Calculated properties

AlBNP (P-6m2)
functional: rev-vdW-DF2
formation energy: 1.5 eV per atom

CdZn2O3 (C2)
functional: MACE-MPA-0 (machine-learned potential)
formation energy: -1.4 eV per atom

LaTaO4 (lanthanum tantalate) (P-4m2)
functional: GGA-PBE
remark: doubtful: it includes the strain energy of another functional's geometry
formation energy: -3.0 eV per atom

Mo2Cu (Fm-3m)
functional: MACE-MPA-0 (machine-learned potential)
formation energy: 0.9 eV per atom

PdNi3Si4 (R3)
functional: LDA
remark: doubtful: it includes the strain energy of another functional's geometry
formation energy: -0.4 eV per atom

Bi2RuFeO6 (Pmm2)
functional: GGA-PBE
remark: doubtful
formation energy: -1.0 eV per atom

PbZnS2 (R-3m)
functional: GGA-PBE
formation energy: -0.5 eV per atom

Al4P2AsSb (P-42m)
functional: LDA
formation energy: -0.4 eV per atom